Simulation summary

We ran r2SCAN on interstitial O near SiO2-covered polar faces of Al0.25Ga0.75N (5.7 Å into the amorphous SiO2 from interface 2, the N face, (000-1), of Al0.25Ga0.75N against SiO2, bonded to 1 O + 1 Si at charge +1, bonded to 1 Ga + 1 Si at charge -2) (remark: one site in one model; includes a wider rearrangement of the stack; the defect moves or rebonds away from this site; not converged with the cell's size; its depth differs with its charge; the same calculation in HSE06 missed its lab check) and found that its thermodynamic charge transition level ε(0/-2) referenced to the Al0.25Ga0.75N valence band maximum is 1.83 eV.